Q: What does r2SCAN give for the hafnium zirconium tantalum oxide HfZrTa2O9 (space group Pm, monoclinic)?
A: The formation energy is -3.37 eV per atom.

Task: estimate the r²SCAN+rVV10 result for SnGeTeSe (space group R3m).
Answer: formation energy -0.23 eV per atom

Q: What does r²SCAN+rVV10 give for Pr2OCl3 (space group C2/m, monoclinic)?
A: The formation energy is -2.93 eV per atom.

Task: estimate the r2SCAN result for the aluminum zirconium oxide Al4Zr3O12 (space group P4/nbm, tetragonal).
Answer: formation energy -3.42 eV per atom

Task: estimate the r²SCAN+U result for the lanthanum nickel oxide La2Ni2O7 (space group Fd-3m, cubic).
Answer: formation energy -2.00 eV per atom

Q: What does r²SCAN+rVV10 give for Mg2GeSe4 (space group I-42m, tetragonal)?
A: The formation energy is -0.93 eV per atom.

Task: estimate the r2SCAN result for Mg2Ni9Ge8 (space group P-31m).
Answer: formation energy -0.27 eV per atom

Q: What does PBEsol give for MgTi3N4 (space group Pm-3m)?
A: The formation energy is -1.69 eV per atom.

Q: What does HSE06 give for the magnesium zinc oxide MgZnO2 (space group Pmc2_1, orthorhombic)?
A: The formation energy is -2.13 eV per atom.

Q: What does r²SCANh give for tetragonal AgGaS2?
A: The formation energy is -0.67 eV per atom.
Experimentally, it has a formation enthalpy of -302.8 kJ/mol (298 K, EMF).

Task: estimate the r2SCAN result for the cesium tin sulfide Cs2Sn2S3 (space group I2_13, cubic).
Answer: formation energy -0.92 eV per atom

Task: estimate the r²SCAN+rVV10 result for the yttrium silver antimonide Y3Ag3Sb4 (space group I-43d, cubic).
Answer: formation energy -0.73 eV per atom

Q: What does r²SCAN+rVV10 give for the strontium silver antimonide Sr2AgSb (space group Fm-3m, cubic)?
A: The formation energy is -0.80 eV per atom.

Task: estimate the r2SCAN result for Hf3Sb2O9 (space group C2, monoclinic).
Answer: formation energy -2.80 eV per atom

Task: estimate the r2SCAN result for Sc2GeTe3Se (space group R3m).
Answer: formation energy -1.08 eV per atom

Task: estimate the r2SCAN result for the mercury beryllium iodide HgBe5I12 (space group C2, monoclinic).
Answer: formation energy -0.61 eV per atom

Task: estimate the r2SCAN result for the magnesium cadmium sulfide Mg4CdS5 (space group I-4m2, tetragonal).
Answer: formation energy -1.48 eV per atom

Task: estimate the r2SCAN result for the tantalum molybdenum oxide Ta2MoO6 (space group P4_2/mnm, tetragonal).
Answer: formation energy -2.67 eV per atom

Task: estimate the r²SCAN+U result for the lithium molybdenum oxide LiMo2O6 (space group P-1, triclinic).
Answer: formation energy -2.01 eV per atom

Task: estimate the LDA result for Li2BaGa2O2N2 (space group P42/m).
Answer: formation energy -1.62 eV per atom

Task: estimate the rev-vdW-DF2 result for the barium magnesium germanide BaMgGe (space group P4/nmm, tetragonal).
Answer: formation energy -0.60 eV per atom

Q: What does r2SCAN give for Ir2MnSn intermetallic (space group Fm-3m, cubic)?
A: The formation energy is -0.31 eV per atom.

Q: What does r²SCAN+U give for W5SbO18(NO2) (space group C2, monoclinic)?
A: The formation energy is -1.83 eV per atom.

Q: What does HSE06+D3 give for the mercury antimonide HgSb2 (space group R-3m, rhombohedral)?
A: The formation energy is 0.13 eV per atom.

Task: estimate the r2SCAN result for HfTiSnO6 (space group P21/c).
Answer: formation energy -2.96 eV per atom

Q: What does r2SCAN give for the iridium osmium telluride IrOs2Te6 (space group Pbca, orthorhombic)?
A: The formation energy is -0.17 eV per atom.

Task: estimate the r2SCAN result for Ca5Si2N6 (space group C2/m, monoclinic).
Answer: formation energy -1.35 eV per atom

Task: estimate the r²SCAN+U result for the bismuth vanadium oxide Bi5V3O15 (space group P1, triclinic).
Answer: formation energy -1.90 eV per atom

Q: What does r²SCAN+rVV10 give for MgSi4C4 (space group P-3m1)?
A: The formation energy is -0.23 eV per atom.

Task: estimate the r²SCAN+U result for the zinc palladium oxide Zn2Pd3O8 (space group R-3m, rhombohedral) (NM calculation).
Answer: formation energy -0.85 eV per atom

Q: What does HSE06 give for YN (space group P63/mmc)?
A: The formation energy is -1.71 eV per atom.
Measurements on YN (cubic, Fm-3m) find a formation enthalpy of -299.2 kJ/mol, or -1.551 eV/atom (298 K).

Q: What does r²SCAN+rVV10 give for Cs2LiAlCl6 (space group P-3m1)?
A: The formation energy is -2.20 eV per atom.